Within r²SCAN ΔSCF on HSE06 geometries, a Zn atom (bonded to 4 O at 1.96 to 2.08 Å; 4.4 Å from the defect's centre; 4.1 Å into the amorphous InGaZnO4 from the interface) at a Ga vacancy with added H (charge +1; spin moment 1 μB; 2.8 Å into the amorphous InGaZnO4 from the interface) in a stack of amorphous SiO2/amorphous InGaZnO4 heterostructure (remark: atoms' shifts narrowly missed their lab check; one small model of the interface; the mean of any spin-split line; includes a wider rearrangement of the stack) is found to have a core-level Zn 2p binding-energy shift (relative to the mean line inside the amorphous InGaZnO4 without the defect) of 0.62 eV.
the reaction Ru(cod)(CO)3(g) + 10 H2(g) → Ru(s) + 3 CO(g) + 8 CH4(g) (cod: 1,5-cyclooctadiene) was studied in RPBE//rev-vdW-DF2 (remark: this method missed its lab check, putting depositions too far uphill), where its electronic reaction energy equals -7.29 eV, its reaction free energy with each gas at 1 bar (200 °C) equals -7.07 eV, its reaction free energy with each gas at 1 bar (300 °C) equals -7.27 eV and its reaction free energy with each gas at 1 bar (400 °C) equals -7.43 eV.
Within r²SCAN+rVV10, the reaction Si-C + HF → Si-F + H-C of one molecule with one Si-C bond in amorphous SiBCN with 8% H (modelled as Si28B24N54C8H10) (at one 1.96 Å bond picked as typical, with the attacked Si bonded to 3 N and 1 C, and the leaving C to 1 B and 3 Si at angles of 80°, 108° and 134° to the bond, in the product) (remark: the glass is a bond-switching model; other bonds change too; the molecule splits at another bond first) is found to have a Bader charge of the attacked Si of 3.13 e, a Bader charge of the leaving C of -1.96 e, a Bader charge of the molecule's F of -0.90 e and a Bader charge of the transferred H of -0.07 e.
Within DD-RSH-CAM, Mg_Al in YAl3N4 (space group Cm, no. 8) (alloy with ordered site occupancy, 2a crystallographic site with 4 adjacent nitrogen atoms, 1.95 Å away on average) (remark: this method missed its lab check) is found to have a transition level above valence band (+1/-1) of 1.24 eV and a transition level below conduction band (+1/-1) of 3.03 eV.
Within RPBE//rev-vdW-DF2, the C2H5* + O* → C2H4* + OH* step on the (111) surface of Ir (remark: not checked against measurements) is found to have a reaction energy (each species adsorbed separately) of 0.07 eV.
Within r²SCAN+rVV10, the (11-20) 180° domain wall in wurtzite BN (armchair inversion domain boundary, +4% biaxial strain perpendicular to the c axis) (remark: not checked against measurements) is found to have a wall energy of 790.3 mJ/m², a barrier for the whole wall to move one step of 929.6 mJ/m², a field that removes the barrier for the whole wall to move at 0 K of 69 MV/cm and a change in polarization across the wall of 403.4 μC/cm².
Within ωB97X-D3(BJ), gaseous CaBr2⁺ (doublet, cation of: calcium dibromide) is found to have a zero-point energy of 0.043 eV.
Within r²SCAN + Boltzmann transport with a constant relaxation time, CaAl2Ge2 (space group P-3m1) (r2SCAN structure) (remark: this method missed its lab check on Hall coefficients for a constant mean free path; its Fermi surface is small, so slight doping could change this greatly; the mean Hall coefficient's sign depends on the scattering that is assumed; so anisotropic that a polycrystal's value can lie far from the mean) is found to have an ordinary weak-field Hall coefficient at 295 K (negative if electron-like) (field along a) of 49.1 ×10⁻¹⁰ m³/C, an ordinary weak-field Hall coefficient at 295 K (negative if electron-like) (field along c) of 49.6 ×10⁻¹⁰ m³/C and an ordinary weak-field Hall coefficient at 295 K (negative if electron-like) (averaged over directions) of 49.3 ×10⁻¹⁰ m³/C.
The band of the wag of GeH2 bonded to two Si (mixed with the twist of GeH2 bonded to two Si; 2 modes per cell) at the reacting site before the step H* + H* → H2(g) (with one atom from each of two neighbouring top atoms that aren't dimerised (GeH-H and GeH-H); each site atom also has an outer H) on H/Si(001)-(2×1) (cell area 2.4 nm²) was studied in r²SCAN+rVV10, where its share of the named motion in the band equals 75 %.
Cu_Hf in HZO (HfZrO4) (space group Pc, no. 7) (polar orthorhombic phase, Hf and Zr in alternate (001) planes, charge 0, spin 3/2, about C1 symmetry, nucleus: Hf with 7 O at 2.01 to 2.36 Å, 4.01 Å from the atom with the most spin) was studied in HSE06 (remark: a lower, rearranged state exists), where its net spin on the atom (in its Voronoi cell) equals -0.009 electrons and its net d spin on the atom (in its PAW sphere) equals -0.009 electrons.
Within PBEsol ΔSCF on r²SCAN+rVV10 geometries, a C atom (in C4H13NSi2; bonded to 3 H and Si; one of 4 alike) of reacted SiMe3(NHSiMe3) (split into C4H13NSi2 (on Rh) and 2 × CH3 (on Rh)) on bare Rh(111) (coverage 1.01 per nm²) (remark: its lab check passed, but had no case like this; other products may be lower; the hole is probably overscreened in this small cell) is found to have a core-level C 1s binding energy (from the Fermi level, calibrated to one measured line) of 284.20 eV.
the ethylenediamine-assisted reaction Ge(SiH3)(OH)2-SiH3 + H2O (aq, Ge-Si cleavage, SiGe cluster model) (3 additional explicit H₂O, etchant at 1 mol L⁻¹, associative reaction path) was studied in B3LYP-D4/C-PCM (remark: this method missed its lab check; ωB97M-V's barriers for Ge and SiGe are far above those from measured etch rates), where its Gibbs energy rise at 25 °C (between the two points that set ωB97M-V's barrier) equals 103.2 kJ/mol.
an O vacancy near the interface of GeO2 on Ge(001) (0.6 Å into the amorphous GeO2 from interface 1, total charge 0, reaction: Ge-Ge + H2O → Ge-OH + H-Ge) was studied in RPBE (remark: one path at one site in one model; an end point may not be fully relaxed; may include a change elsewhere in the stack; not checked against measurements), where its energy of the transition state relative to the neutral site alone and H2O in the gas equals 1.10 eV and its energy of the final state relative to the neutral site alone and H2O in the gas equals 0.25 eV.
Within r2SCAN, a Mg_Ti-V_Ti pair in alpha-titanium (at the lowest point of the migration energy curve) (remark: a rival form or path lies close; the same calculation in PBEsol missed its lab check) is found to have a lowest principal value of the elastic dipole (positive if it expands the crystal) of -3.3 eV, a middle principal value of the elastic dipole (positive if it expands the crystal) of -1.3 eV and a highest principal value of the elastic dipole (positive if it expands the crystal) of -1.1 eV.
Within scalar-relativistic r²SCAN, an isolated pair of neutral F and Tc atoms (lowest electronic state found, relative to the separate atoms) (remark: not checked against measurements) is found to have an interaction energy (0.2 Å apart) of 7364.3 eV, an interaction energy (0.25 Å apart) of 4589.0 eV, an interaction energy (0.3 Å apart) of 2988.0 eV, an interaction energy (0.35 Å apart) of 2031.9 eV, an interaction energy (0.4 Å apart) of 1438.3 eV and an interaction energy (0.45 Å apart) of 1050.3 eV.
Within BEEF-vdW on rescaled rev-vdW-DF2 geometries, the NbSi2(10-12) slab with one Ga atom substituted at the Nb site 1.2 Å below its Si-terminated surface (remark: the same calculation in rev-vdW-DF2 missed its lab check on pure metals) is found to have a substitution energy (Ga taken from gaseous GaH3 minus 3/2 H2, Nb returned to solid Nb) of 0.39 eV and a segregation energy (from the like site 4.1 Å deep, negative if this site is favored) of -2.21 eV.
Within r²SCAN+rVV10//rev-vdW-DF2, the MoO2Cl2* + H* → MoO2Cl* + HCl* step on the (110) surface of Mo (remark: the same calculation in rev-vdW-DF2 missed its lab check; probably too high; only an estimate, as no saddle converged) is found to have an activation barrier from the separately adsorbed reactants of 2.67 eV.
Within transition-state theory on ωB97M-V//r²SCAN+rVV10, bis(cyclopentadienyl)ruthenium adsorbed on a full inhibitor layer of butylphosphonic acid (bound by BuPO3H2 + OH* → PC4H10O3* + H2O; 3.4 per nm²) on OH-terminated amorphous SiO2 (4.1 OH nm⁻²) (1.45 nm² supercell) (remark: not checked against measurements; one patch of a glass that a learned potential made; the slab has a lower form; with estimated vibrations) is found to have a Arrhenius activation energy of molecular desorption (250 °C) of 0.80 eV, a log10 of the rate constant of molecular desorption in s⁻¹ (150 °C) of 6.7, a log10 of the rate constant of molecular desorption in s⁻¹ (250 °C) of 8.6 and a log10 of the rate constant of molecular desorption in s⁻¹ (350 °C) of 9.8.
Within a collision-limit estimate on ωB97M(2)//PBE0-D3(BJ), the gas-phase reaction TaCl4(Me-amd) → TaCl4 + Me-amd (Me-amd: N,N'-dimethylacetamidinato) (remark: not checked against measurements) is found to have a log10 of an upper bound on the high-pressure rate constant in s⁻¹ (200 °C) of -24.5, a log10 of an upper bound on the high-pressure rate constant in s⁻¹ (300 °C) of -16.8 and a log10 of an upper bound on the high-pressure rate constant in s⁻¹ (400 °C) of -11.4.
Within scalar-relativistic r²SCAN, a free pair of neutral boron and magnesium atoms (different orbitals for different spins, lowest state found) is found to have a net number of unpaired spins (0.07 Å apart) of 1, a net number of unpaired spins (0.1 Å apart) of 1, a net number of unpaired spins (0.125 Å apart) of 1, a net number of unpaired spins (0.15 Å apart) of 1, a net number of unpaired spins (0.2 Å apart) of 1 and a net number of unpaired spins (0.25 Å apart) of 3.
An O atom (bonded to 3 Ga; 3.57 Å from the defect) at an O vacancy holding one H (charge -1; as H on metal; the missing O was bonded to 2 In and 1 Ga; nearest metals Ga at 1.8 Å, In at 2.2 Å, In at 2.2 Å, Ga at 3.4 Å and In at 3.5 Å) in amorphous In-Ga-Zn oxide (In:Ga:Zn = 2:3:1) was studied in HSE06 on r²SCAN geometries (remark: such values missed their lab check; a learned potential made the glass; it may ionize in a larger cell; metals trap two of the electrons, and in HSE06 such forms are almost never as stable as charge +1; includes a lasting rearrangement of the glass), where its quadrupole coupling C_Q of ¹⁷O equals 5.73 MHz.
Within ωB97M-V/SMD//B3LYP-D4, In–As bond cleavage in InCl2(H2O)-AsH2 (a cluster model of InAs) by HBr in aqueous solution (reactants plus 3 explicit H2O, preformed etchant complex conc. 1 M, incoming group attaches to the metal first) (remark: this method missed its lab check; includes the metal's uptake of water; the metal may hold too few waters) is found to have a Gibbs energy of the product complex relative to the separated reactants (25 °C) of -13.7 kJ/mol.
Within scalar-relativistic Hartree-Fock, an isolated pair of neutral He and Sc atoms (lowest electronic state found, spin-unrestricted) (remark: unlike r2SCAN's) is found to have a net number of unpaired spins (0.6 Å apart) of 1 and a net number of unpaired spins (0.7 Å apart) of 1.
Within ωB97M-V/C-PCM//B3LYP-D4, the aqueous cleavage of the Al-O bond of Al(OH)2(H2O)-OSi(OH)3 (a cluster model of a silicate of Al) by Cl⁻ (3 further explicit waters, etchant at 1 mol/L, a path on which the metal first binds the new group) (remark: this method missed its lab check; includes the metal's uptake of water; the metal may hold too few waters; forms with a further bridge, which can be much lower, were left out) is found to have a Gibbs energy of the reactant complex relative to the separated reactants (25 °C) of -21.9 kJ/mol, a Gibbs energy of the first transition state relative to the separated reactants (Al-Cl forms and H transfer, 25 °C) of 22.8 kJ/mol, a Gibbs energy of the intermediate relative to the separated reactants (with the bond whole and a new group other than water on the metal, 25 °C) of 9.9 kJ/mol, a Gibbs energy of the second transition state relative to the separated reactants (Al-O breaks, 25 °C) of 29.8 kJ/mol and a Gibbs energy of the product complex relative to the separated reactants (25 °C) of 8.5 kJ/mol.
Within rev-vdW-DF2//r²SCAN+rVV10, the etch step *AgBr + *Br → AgBr2(g) (the Ag is an adatom, and takes Br from the terrace) on Ag(111) with 3.5 Br per nm² on its terrace (1.15 nm² cell) (remark: not checked against measurements; another form of the site takes a further ligand with no barrier; its electronic state is in doubt; the open-shell product is less sure) is found to have an overall barrier (largest rise from any state to a later one, desorption included) of 2.92 eV.
Within DLPNO-CCSD(T)/CBS//B3LYP-D4 plus ωB97M-V/SMD solvation, the aqueous reaction Si(OH)3(CH3) + HF → SiF(OH)2(CH3) + H2O (undissociated molecules at 1 mol/L in pure water, no explicit solvent) (remark: checked against only a few measurements; the continuum hydrates HF too weakly) is found to have a Gibbs energy of reaction at 25 °C of -39.3 kJ/mol.
Within rev-vdW-DF2//r²SCAN+rVV10, the reaction N-H* + ZrCp(NMe2)3 → N-Zr(C5H5)(NMe2)2* + HNMe2 (first ligand exchange) on β-Si3N4(0001), surface coverage 6.0 NH2 nm⁻² and 6.0 NH nm⁻² (1.50 nm² surface cell) (remark: r2SCAN+rVV10 missed its lab check on barriers) is found to have an activation barrier (from the adsorbed state) of 1.17 eV, a transition-state energy (relative to the separated reactants) of 0.38 eV and a reverse barrier (from the adsorbed products) of 0.24 eV.
an extra Mo atom in silicon-rich hydrogenated amorphous silicon nitride (SiN:H) with 13% H (charge +1, mean over cells) was studied in r2SCAN (remark: the glass is a bond-switching model; an electronic state is unsure), where its net spin moment (at the transition state of migration) equals 3 μB, its distance from Mo to its nearest atom (at the transition state of migration) equals 2.04 Å and its strain energy of the glass (at the transition state of migration) equals 1.05 eV.
Within rev-vdW-DF2, V replacing Mo in isolated single-layer 2H-MoS2 (remark: such values missed their lab check) is found to have a transition level above valence band (0/-1) of 0.54 eV, a transition level below conduction band (0/-1) of 1.19 eV and a transition level relative to the vacuum level (0/-1) of -5.62 eV.
Within r2SCAN, S at the coincidence interface of Mo(110) with bcc Ta(110) (one solute atom per 0.63 nm², matched at 9:8 surface cells, rotated by 19.5°, Ta strained by 1.1% and 1.1%) (remark: this method missed its lab check; an idealized interface, with no sites tried inside the Ta; an atom of the conductor has entered the other material) is found to have a Rice-Wang change in the work of separation per solute atom (negative if embrittling) (solute on the Mo fracture surface) of -3.32 eV and a change in the work of separation per area (solute on the Mo fracture surface) of -0.84 J/m².
Within PBEsol, scandium-doped wurtzite GaN (41.7% of cation sites) with dopants only in alternate basal planes (Ga28Sc20N48 supercell, cell shape and volume relaxed to zero stress) (remark: not checked against measurements) is found to have a longitudinal sound speed along c at open circuit of 6.99 km/s.
tetragonal P42/nmc HfO2 with Mg substituting 3.12% of the cation sites and charge-compensating vacancies on 1.56% of the O sites (εxx = εyy = -3% referred to the polar phase's (001) plane, this phase's own lowest-energy orientation, one SQS realization, Hf31MgO63) was studied in r²SCAN+rVV10 (remark: not checked against measurements; the tetragonal cell is distorted, and is tetragonal only on average), where its shortest edge of the pseudocubic cell equals 4.865 Å, its middle edge of the pseudocubic cell equals 5.066 Å and its longest edge of the pseudocubic cell equals 5.231 Å.